DFT results

compound & space group & case & theory & remark & result & measured \\
\hline
C8GeSi7 & #160 & - & MACE-MPA-0 (machine-learned potential) & without LO-TO splitting & highest phonon wavenumber at q = 0 (without LO–TO splitting) 861 cm^-1 & - \\
hcp Zn & P63/mmc & - & SevenNet-l3i5 (machine-learned potential) & - & frequency of the lowest Γ-point optical mode (negative values denote imaginary frequencies) 54.39 cm^-1 & - \\
wurtzite AlN & P63mc & -0.75% biaxial strain in the (0001) plane & r2SCAN+D3(BJ) & - & static dielectric constant κ 8.0 & unstrained AlN (2H, P63mc): static permittivity = 8.5 \\
Mg4N4Re & #215 & - & MACE-MPA-0 (machine-learned potential) & without LO-TO splitting & highest phonon wavenumber at q = 0 (without LO–TO splitting) 526 cm^-1 & - \\
SiTa & #65 & - & PBE & - & average volume per atom 15.9 Å3/atom & - \\
Ba2LaO6Ta & #25 & at 8 GPa & PBEsol & - & longest La–X distance (X = first-shell neighbor) 2.366 angstrom; relative volume change -11.00 % & - \\
zinc-blende CuCl & F-43m & +3% uniaxial strain along [110] & PET-OMAD-S+D3(BJ) (machine-learned potential) & - & frequency of the lowest Γ-point optical mode (negative values denote imaginary frequencies) 176.6 cm^-1 & - \\
hexagonal GaInO3 & - & +1% biaxial strain in the (0001) plane & HSE06@PBE & - & calculated smallest valence-to-conduction band gap at the same k-point 3.283 eV & unstrained GaInO3 (β-Ga2O3 type, C2/m): band gap = 3.3 eV (approximate) \\